WSi₄C₅ in #156
functional: r2SCAN meta-GGA
density of states N(E) averaged over approximately EF ± 0.4 eV: 0.187 states/eV per atom

Au₇Ag₃Sn₂ in #10, indium substituting for tin, 1 in 4
functional: OFR2
density of states N(E) averaged over approximately EF ± 0.4 eV: 0.347 states/eV per atom

RuNiAl₁₂ in #38, neutral native ruthenium interstitial, 28-atom cell
functional: OFR2
density of states N(E) averaged over approximately EF ± 0.4 eV: 0.380 states/eV per atom

HgSbP in #156, bismuth substituting for antimony, 1 in 9
functional: DFT-LDA
density of states N(E) averaged over approximately EF ± 0.4 eV: 0.317 states/eV per atom

TaVPt₂ in #12
functional: MS0
density of states N(E) averaged over approximately EF ± 0.4 eV: 0.777 states/eV per atom

Sc₂IrO₆ in #136, neutral fluorine interstitial defect, 36-atom cell
functional: HSEsol
remark: doubtful: the run may have ended in a false, metastable or unconverged electronic or spin state
density of states N(E) averaged over approximately EF ± 0.4 eV: 0.237 states/eV per atom

Au8Ag3In2 in Cmmm, Al substituting for In, 1 in 4
functional: SG4
density of states N(E) averaged over approximately EF ± 0.4 eV: 0.319 states/eV per atom

ZrIrCo₄ in #216
functional: r2SCAN meta-GGA
density of states N(E) averaged over approximately EF ± 0.4 eV: 1.003 states/eV per atom
spin polarisation in the vicinity of the Fermi level: -56.28 %
max. atomic spin moment ms: 1.777 μ_B